compound, symmetry, case, method, result
aluminium vanadate, Cmcm, -, r2SCAN+rVV10, B_0 124 GPa
ZrSc2O, Cmmm, -, DFT (r2SCAN), shear modulus 59 GPa; modulus of elasticity 149 GPa
Hf6GaN3, P2_1/m, (20-1) slab, DFT (r2SCAN), vacuum work function 4.17 eV
CuLiO2, I4_1/amd, -, r2SCAN+U, shear modulus 59 GPa; modulus of elasticity 146 GPa